- tetragonal ScTaN (space group #129): DFT-r2SCAN density 9.35 g/cm³, energy above the convex hull of competing phases 158 meV/atom, crystal binding energy relative to isolated atoms 6.89 eV/atom, N(EF) 0.68 per eV per atom
- triclinic Al35SbB12N48 (space group #1): DFT-r2SCAN density 3.33 g/cm³, energy above the convex hull of competing phases 262 meV/atom, crystal binding energy relative to isolated atoms 5.78 eV/atom
- cubic triiron silicide (space group #221): DFT-r2SCAN density 6.98 g/cm³, energy above the convex hull of competing phases -14 meV/atom, crystal binding energy relative to isolated atoms 4.87 eV/atom, N(EF) 0.48 per eV per atom; vs lab value: Fe3Si (Fm-3m): density = 7.191 g/cm³ (single crystal, 293 K)
- Zn5OF4 (space group I41/amd): DFT-r2SCAN density 3.69 g/cm³, energy above the convex hull of competing phases 249 meV/atom, crystal binding energy relative to isolated atoms 3.00 eV/atom
- LuMo(PO4)3 (space group R3c): DFT-r2SCAN density 3.64 g/cm³, energy above the convex hull of competing phases 55 meV/atom, crystal binding energy relative to isolated atoms 5.71 eV/atom
- cubic Nb6PdAu (space group #200): DFT-r2SCAN density 10.19 g/cm³, energy above the convex hull of competing phases 18 meV/atom, crystal binding energy relative to isolated atoms 5.91 eV/atom, N(EF) 1.40 per eV per atom
- orthorhombic LuNiAs (space group #62): DFT-r2SCAN density 10.44 g/cm³, energy above the convex hull of competing phases 81 meV/atom, crystal binding energy relative to isolated atoms 5.00 eV/atom, N(EF) 0.09 per eV per atom
- tetragonal LiGaGeSe4 (space group #82): r2SCAN+rVV10 density 4.45 g/cm³, energy above the convex hull of competing phases 3 meV/atom, crystal binding energy relative to isolated atoms 3.51 eV/atom
- Hf3TiPoTe (space group P4mm): r2SCAN+D4 density 10.26 g/cm³, N(EF) 0.573 per eV per atom
- monoclinic Ta3NbC3P2 (space group #10): DFT-r2SCAN density 10.45 g/cm³, energy above the convex hull of competing phases 151 meV/atom, crystal binding energy relative to isolated atoms 7.26 eV/atom, N(EF) 0.24 per eV per atom
- TmAgS2 (space group Pnma): DFT-r2SCAN density 6.45 g/cm³, energy above the convex hull of competing phases -18 meV/atom
- Cs2TlInBr6 (space group P21/c): r2SCAN+rVV10 density 4.68 g/cm³, energy above the convex hull of competing phases 22 meV/atom, crystal binding energy relative to isolated atoms 2.98 eV/atom